Within RPBE//rev-vdW-DF2, Si2 adsorbed on NiSi(111) exposing both Ni and Si atoms (remark: the same calculation in rev-vdW-DF2 missed its lab check; an adsorbate's atoms are at most weakly bonded to each other) is found to have a formation energy relative to SiH4(g) and H2(g) of -0.44 eV.

Within r2SCAN+rVV10, Sn(NMe2)4 adsorbed on fluorinated β-Ga2O3(010), with 2.9 terminal F and 8.7 bridging F per nm² (molecular adsorbate, areal density 0.73 nm⁻²) (remark: the surface is metastable, as it has a lower form) is found to have a deformation energy of the surface of 1.81 eV, a deformation energy of the adsorbate of 1.02 eV, an adsorbate-surface interaction energy E_int at the adsorbed geometry of -6.76 eV and a nonlocal dispersion contribution to the adsorption energy of -0.97 eV.